DFT results

Compound  Symmetry  Case  Theory  Ionization potential [eV]
ordered Mg0.5Zn0.5Se(112)  P-4m2  -  r2SCAN+rVV10  6.23
Rb2BaTa2O7(001)  I4/mmm  -  r²SCAN  3.67
aluminium tantalate (AlTaO4)  Pbcn  (001) surface plane  r²SCAN  8.13
farringtonite Mg3(PO4)2  P21/c  (011) surface  r²SCAN  7.22
perovskite strontium hafnium sulfide(100)  Pnma  -  r²SCAN  6.32
HgInAsSe(11-20)  R3m  -  r²SCAN  5.36
barium hexafluorostannate (BaSnF6)  R-3  (11-20) surface plane  r²SCAN  9.69
Sr2ZnGe2O7(101)  P-42_1m  -  r²SCAN  5.76
SrBiO3  P21/c  (100) surface  r2SCAN+rVV10  3.99
MgZn3Te4  P-4m2  (114) surface  r2SCAN+rVV10  5.55
BiInS2(0001)  R-3m  -  r2SCAN+rVV10  4.64
Ag2FeSnSe4  Pmn21  (010) surface  r²SCAN  5.07